Within DFT-r2SCAN, ScAgSn (P-62m) is found to have a bulk modulus B of 87 GPa.